HSE run on TaEuBa2O6 (R-3) finished: ε∞ = 4.15, refractive index n = 2.04, n_max − n_min = 0.016, optical reflectivity at photon energies below Eg = 0.117, electronic part of the polarisability (αel) = 18.9 Å³ per formula unit
r2SCAN and HSE06 run on BaCuTeO6 (P312) finished: ε∞ = 5.72, ionic part of the relative permittivity = 6.89, refractive index n = 2.39, n_max − n_min = 0.728, optical reflectivity at photon energies below Eg = 0.168, electronic part of the polarisability (αel) = 19.3 Å³ per formula unit
HSE run on ZnCdSe2 (P3m1) finished: ε∞ = 6.02, refractive index n = 2.45, n_max − n_min = 0.046, optical reflectivity at photon energies below Eg = 0.177, electronic part of the polarisability (αel) = 15.1 Å³ per formula unit
HSE run on GaSrPO (P6_3mc) finished: ε∞ = 5.97, refractive index n = 2.44, n_max − n_min = 0.486, optical reflectivity at photon energies below Eg = 0.176, electronic part of the polarisability (αel) = 11.7 Å³ per formula unit
HSE run on Al(OH)2Br·2H2O (C2/c) finished: ε∞ = 2.40, refractive index n = 1.55, n_max − n_min = 0.059, optical reflectivity at photon energies below Eg = 0.046, electronic part of the polarisability (αel) = 9.78 Å³ per formula unit
HSE run on YSnF7 (P21/c) finished: ε∞ = 2.12, refractive index n = 1.46, n_max − n_min = 0.005, optical reflectivity at photon energies below Eg = 0.035, electronic part of the polarisability (αel) = 8.49 Å³ per formula unit
HSE run on Y2RuO6 (P21/c) finished: ε∞ = 5.49, refractive index n = 2.34, n_max − n_min = 0.093, optical reflectivity at photon energies below Eg = 0.161, electronic part of the polarisability (αel) = 16.5 Å³ per formula unit
HSE run on pyrochlore Ni2Hg2SF6 finished: ε∞ = 3.38, refractive index n = 1.84, n_max − n_min = 0.000, optical reflectivity at photon energies below Eg = 0.087, electronic part of the polarisability (αel) = 16.3 Å³ per formula unit